First-principles data

| Formula | Symmetry | System | Method | Remark | Result |
|---|---|---|---|---|---|
| PbCdSnS3 | P3m1 | +1.5% biaxial strain in the (0001) plane | r2SCAN meta-GGA | - | lowest optical phonon at the zone centre (negative if imaginary) 13.92 cm⁻¹ |
| CaSn₂Se₃ | Immm, #71 | +0.75% shear deformation between [001] and [010] | DFT-LDA | - | lowest optical phonon at the zone centre (negative if imaginary) 53.79 cm⁻¹ |
| CuMnAs | P4/nmm, #129 | (001) biaxial strain, ε∥ = -3%, ε⊥ = 0 | CHGNet 0.3.0 (machine-learned potential) | not the ground state | lowest optical phonon at the zone centre (negative if imaginary) 56.69 cm⁻¹ |
| ScPtPdIn | F4̄3m, #216 | (111) biaxial strain, ε∥ = -3.6%, ε⊥ = 0 | MACE-MPA-0 (machine-learned potential) | - | lowest optical phonon at the zone centre (negative if imaginary) 90.61 cm⁻¹ |
| Ca2ZnO3 | Cmc21 | - | rigid-ion Morse (force field) | - | lowest optical phonon at the zone centre (negative if imaginary) 111.3 cm⁻¹ |
| KNaRbIrH₆ | F4̄3m, #216 | - | DFT (PBEsol) | - | lowest optical phonon at the zone centre (negative if imaginary) -283.2 cm⁻¹; mean electronic relative permittivity 3.588; long-wavelength refractive index (mean over directions) 1.894; birefringence (extraordinary less ordinary index) 0.000 |
| InVO₄ | Pnc2, #30 | - | r2SCAN meta-GGA | - | lowest optical phonon at the zone centre (negative if imaginary) 122.1 cm⁻¹; mean lattice thermal conductivity at 300 K 5.882 W/(m K); mean lattice thermal conductivity at 300 K with a single isotope of each element 5.886 W/(m K) |
| MnFe2Si | Fm-3m | -0.75% uniaxial strain along [001] | PET-OMat-S (machine-learned potential) | - | lowest optical phonon at the zone centre (negative if imaginary) 269.6 cm⁻¹ |
| Ir₃Au | R3̄m, #166 | - | MACE-MPA-0 (machine-learned potential) | - | lowest optical phonon at the zone centre (negative if imaginary) 48.40 cm⁻¹ |
| ordered Ge₀.₂₅Si₀.₇₅ | P2/m, #10 | (010)-plane biaxial strain: -1.5% | DFT (PBEsol) | - | lowest optical phonon at the zone centre (negative if imaginary) 68.30 cm⁻¹ |
| Bi2O3 | R-3c | - | DFT (PBEsol) | - | lowest optical phonon at the zone centre (negative if imaginary) 78.56 cm⁻¹; mean lattice thermal conductivity at 300 K 1.881 W/(m K); lattice thermal conductivity across the c axis at 300 K 1.794 W/(m K); lattice thermal conductivity along the c axis at 300 K 2.054 W/(m K); mean lattice thermal conductivity at 300 K with a single isotope of each element 1.881 W/(m K) |
| Ga₃Al₂N₃As₂ | R3m, #160 | - | r2SCAN meta-GGA | - | lowest optical phonon at the zone centre (negative if imaginary) 52.78 cm⁻¹ |